DFT results

tetragonal polymorph of ZrO$_2$ (P42/nmc) with 3.12% of its cation sites taken by Ca and 6.25% by Nb, stress-free, one quasi-random Zr29Nb2CaO64 cell; HSE06 on r2SCAN+rVV10 geometries (remark: the same calculation in r2SCAN+rVV10 missed its lab check); energy relative to the polar orthorhombic Pca2_1 phase 19.6 meV per formula unit
m-phase ZrO$_2$ (P21/c) containing strontium at 6.25% and tantalum at 12.5% of all cations, stress-free, one quasi-random Zr26Ta4Sr2O64 cell; DFT (PBEsol) (remark: not checked against measurements); energy relative to the polar orthorhombic Pca2_1 phase -58.8 meV per formula unit
tetragonal (P42/nmc) HfO2 with S on 1.56% of the anion sites, stress-free, Hf32O63S cell; DFT (PBEsol) (remark: the same calculation in r2SCAN+rVV10 missed its lab check; the tetragonal cell is distorted, and is tetragonal only on average); energy relative to the polar orthorhombic Pca2_1 phase 70.6 meV per formula unit
P42/nmc-phase Hf$_{0.75}$Zr$_{0.25}$O$_2$ whose cation sites are 6.25% Gd and whose O sites are 1.56% vacant, the vacancies compensating the dopant, stress-free, one quasi-random Hf23Zr7Gd2O63 cell; HSE06 on r2SCAN+rVV10 geometries (remark: the same calculation in r2SCAN+rVV10 missed its lab check); energy relative to the polar orthorhombic Pca2_1 phase 30.6 meV per formula unit
tetragonal ZrO$_2$ (P42/nmc) with anion-sublattice substitution of 3.12% N and 3.12% F, stress-free, Zr32O60N2F2 cell; HSE06 on r2SCAN+rVV10 geometries (remark: the same calculation in r2SCAN+rVV10 missed its lab check); energy relative to the polar orthorhombic Pca2_1 phase 37.7 meV per formula unit
antipolar orthorhombic (Pbca) HfO2 with S on 6.25% of the anion sites, stress-free, Hf32O60S4 cell; DFT (PBEsol) (remark: not checked against measurements); energy relative to the polar orthorhombic Pca2_1 phase -31.4 meV per formula unit
cation-anion co-doped m-HfO$_2$ (P21/c), Y on 3.12% of cation sites, H on 1.56% of anion sites, stress-free, one quasi-random Hf31YO63H cell; r2SCAN+rVV10 (remark: not checked against measurements); energy relative to the polar orthorhombic Pca2_1 phase -40.5 meV per formula unit
Ca/Ta-codoped HfO$_2$ in the antipolar Pbca phase, 3.12 cation% Ca and 6.25 cation% Ta, stress-free, one quasi-random Hf29Ta2CaO64 cell; r2SCAN meta-GGA (remark: not checked against measurements); energy relative to the polar orthorhombic Pca2_1 phase -15.8 meV per formula unit